DFT results

RPBE//rev-vdW-DF2 gives Mo(CH2CHCH2)4 adsorbed on Mo(110) precovered with 9.1 O per nm² (1.75 nm² cell) (remark: the same calculation in rev-vdW-DF2 missed its lab check on clean surfaces; it binds differently on the clean surface) a weakening of adsorption relative to the clean surface (positive if weaker) of 0.75 eV.
optB88-vdW//rev-vdW-DF2 predicts that AlH(CH3)2/RuAl(100) (Al-terminated) with 3.1 Cp/nm² preadsorbed (1.61 nm² cell) (remark: the same calculation in rev-vdW-DF2 missed its lab check on clean surfaces; an adsorbed state may be short-lived; the clean surface's cell may differ in width; it binds differently on the clean surface) has a weakening of adsorption relative to the clean surface (positive if weaker) of 0.82 eV.
RPBE//rev-vdW-DF2 gives CH2(ads) on Ir(111) (1.9 CH3C5H4/nm² preadsorbed) (1.61 nm² cell) (remark: the same calculation in rev-vdW-DF2 missed its lab check on clean surfaces; an adsorbed state may be short-lived; the clean surface's cell may differ in width) a weakening of adsorption relative to the clean surface (positive if weaker) of 0.19 eV.
optB88-vdW//rev-vdW-DF2 predicts that SiH3CH3 adsorbed on Si-terminated IrSi(011) (axes b < a < c) precovered with 4.4 PF3 per nm² (1.57 nm² cell) (remark: the same calculation in rev-vdW-DF2 missed its lab check on clean surfaces; it may split as it lands) has a weakening of adsorption relative to the clean surface (positive if weaker) of 0.02 eV.